crystal & symmetry & theory & ΔH$_f$ [eV per atom] \\
\hline
tetragonal Ca1 Cl4 Cu2 & P$\bar{4}$2m & r²SCAN+D3(BJ) & -1.40 \\